Simulation summary

La3Ni7Cu2 [C2/m], Ag substitutional on Ni (Ag_Ni) (6-fold site), 1 of 21 replaced by HSE (remark: doubtful: it includes the strain energy of another functional's geometry) → substitution energy E_sub 0.6 eV
Au6In2Sn [C2/m], (100) surface, 8.7 Å film by HISS → work function Φ 4.5 eV
CaNi2Ga2(100) surface [P4/nmm], t_film = 6.2 Å by WC → calculated energy gap 0.0 eV
CoPt3Cu3(11-20) surface [R3m], t_film = 4.0 Å by GGA-PBEsol → magnetic moment 0.4 μ_B/atom